Computed values

| Compound | Space group | Functional | Volume per atom [Å3/atom] |
|---|---|---|---|
| Cd12Se9TeS2 | Cm | PET-OMat-S (machine-learned potential) | 30 |